Simulation summary

Q: What does r²SCAN+U give for Ba3NiO4 (P42/mmc)?
A: The bulk modulus is 92 GPa.